At the HSE06 level, a K_Al center in wurtzite AlN (remark: the host's gap may be too narrow) shows a transition level above valence band (+2/+1) of 0.53 eV, a transition level below conduction band (+2/+1) of 5.07 eV, a transition level above valence band (+1/0) of 1.14 eV, a transition level below conduction band (+1/0) of 4.46 eV, a transition level above valence band (0/-1) of 1.68 eV and a transition level below conduction band (0/-1) of 3.91 eV. At the G₀W₀@r²SCAN + r²SCAN relaxation energies level, a Pt_i center in Al7BN8 (Cm, #8) (an ordered alloy) (remark: a lower state may be missing; spin-orbit coupling matters here, and is left out; less sure for a partly filled d or f shell; the host's gap may be too narrow; not converged with the cell's size; not checked against measurements) shows a transition level above valence band (+2/+1) of 1.08 eV, a transition level above valence band (+1/0) of 1.56 eV and a transition level above valence band (0/-2) of 4.93 eV.